## Al1 As2 Ga1 In2 P2 in Pmm2
PBE+D3(BJ) results
CBM effective mass: 0.09 m0

## Ge1 Mg4 O8 Si1 in P3m1, under uniaxial strain of +1.6% in the [0001] direction
DFT (PBEsol) results
CBM effective mass: 0.41 m0

## O9 Sr3 Ti2 Zr1 in P4/mmm, lattice parameters set to Ba$_3$ZrTi$_2$O$_9$ values
PBE0 results
computed E$_g$: 3.77 eV

## Al1 B5 Sb6 in P$\bar{6}$2m
DFT-LDA results
D(E) averaged from about 0.4 eV below to about 0.4 eV above E$_F$: 0.132 states/eV per atom